Calculated properties

ScAgSiSe₄ [I4̄, #82] was studied in PET-OMAD-S (machine-learned potential), where its lowest zone-centre optic mode frequency (negative when imaginary) equals 38.95 cm^-1.